| Formula | Symmetry | Functional | Result | measured |
|---|---|---|---|---|
| AlCuK2Sb2 | Ibam, no. 72 | HSE06 | theoretical band gap 0.43 eV | - |
| Al3Ni2Pa | P6/mmm, no. 191 | r²SCAN | theoretical band gap 0.00 eV | - |
| FeIr3Y2 | P63/mmc, no. 194 | r²SCAN | volume 17.6 Å³/atom | - |
| scandium(III) selenide | Fddd, no. 70 | HSE06 | theoretical least direct gap 1.47 eV | band gap 2.13 eV |
| Al3Ca2InP4 | P3m1, no. 156 | r²SCAN | density 3.00 g/cm³; energy above competing phases 71 meV/atom; cohesive energy 3.94 eV/atom | - |
| Co3CrH4O8 | Pm, no. 6 | r2SCAN+rVV10 | largest atomic moment 2.32 μB; magnetisation 0.00 T; lead of parallel spins over the best other order -6 meV per magnetic atom | - |
| AgAs3Zn4 | R-3m, no. 166 | PBE | volume 19.9 Å³/atom | - |
| Li2S4Zn3 | P-43m, no. 215 | PBE | density 3.29 g/cm³; energy above competing phases 30 meV/atom; cohesive energy 3.06 eV/atom | - |
| Mg2NiSc3Si3 | Amm2, no. 38 | r²SCAN | magnetic moment 0.00 μB/atom | - |
| Fe2O5PbSr | P4/nmm, no. 129 | r²SCAN | density 6.79 g/cm³; cohesive energy 5.00 eV/atom | - |
| lithium metatitanate | C2/m, no. 12 | r2SCAN+U | density 3.44 g/cm³; energy above competing phases -55 meV/atom | Li2TiO3 (β, C2/c): density 3.412 g/cm³ (ceramic, biphasic sample, nominal 50 mol% Li2TiO3 in Li4SiO4, XRD Rietveld refinement) |
| AuP2Rb5 | R-3m, no. 166 | r2SCAN+rVV10 | formation energy -0.45 eV/atom | - |
| Fe2NaO4Rb | Pc, no. 7 | r²SCAN | largest atomic moment 3.49 μB; magnetisation 0.00 T; lead of parallel spins over the best other order -456 meV per magnetic atom | - |
| H6Na2Si | Fm-3m, no. 225 | r²SCAN | volume 9.8 Å³/atom | - |
| lead chloride | P-62m, no. 189 | r2SCAN+rVV10 | magnetic moment 0.00 μB/atom | - |
| AgLuSe2 | I41/amd, no. 141 | r2SCAN+rVV10 | volume 23.1 Å³/atom | - |